crystal	space group	case	method	remark	defect formation energy [eV]
Ga3Cu4AgY2	P-4m2	neutral Ga vacancy (5-fold site), 30-atom cell, from the pure elements	DFT (LDA)	doubtful: it includes the strain energy of another functional's geometry	1.7
SnGe12Si3	Pm	neutral Ge-on-Si antisite defect (site 3 of 3), 32-atom cell, from the pure elements	PET-OMat-S (machine-learned potential)	-	-0.1
Zn5MgS5Se	Cm	neutral Zn vacancy (site 1 of 5), 36-atom cell, from the pure elements	DFT (PBEsol)	doubtful	3.8
Ru4VNb3	P4/mmm	neutral Nb vacancy (12-fold site), 32-atom cell, from the pure elements	PET-OMat-S (machine-learned potential)	-	1.8
Ni5Co4Mn3	Amm2	neutral Mn-on-Co antisite defect (next to 2 Co, 4 Mn and 6 Ni), 24-atom cell, from the pure elements	PET-OMat-S (machine-learned potential)	-	0.2
BiPdTi6	Pm-3	neutral Ti vacancy, 32-atom cell, from the pure elements	DFT (r2SCAN)	-	2.2
Al3In4P5Sb2	Cm	neutral Al vacancy (site 3 of 3), 42-atom cell, from the pure elements	r2SCAN+D3(BJ)	doubtful	3.4
RhIr6Mo	P-6m2	neutral Rh-on-Ir antisite defect (site 1 of 2), 24-atom cell, from the pure elements	r2SCAN+D3(BJ)-ATM	-	0.0